Crystal & Space group & Case & Method & a-axis lattice constant [Å] & b-axis lattice constant [Å] & Lattice constant c [Å] & Mean distance between the dopant and its 3 nearest neighbours [Å] & Relative change in volume per atom [%] \\
\hline
NbMoS2Se2 & Imm2, No. 44 & nitrogen at the sulfur position (N_S) (next to 3 Nb), sublattice concentration 1/8 & r²SCAN+D3(BJ) & 3.311 & 25.27 & 5.702 & 2.007 & -0.711 \\